{"compound": "wurtzite ZnO", "space_group": "P63mc", "system": "Pd(Zn), charge 0, spin 1, about Cs symmetry, nucleus: Zn with 4 O at 1.97 to 1.98 Å, 3.2 Å from the atom with the most spin", "method": "DD-PBE0 on HSE06 geometries", "remark": "the isotropic part lacks core polarization", "isotropic part of the zinc-67 hyperfine coupling [MHz]": -2.14, "Zn-67 anisotropic HFCC A_dip (A∥ = A_iso + 2A_dip) [MHz]": -0.19}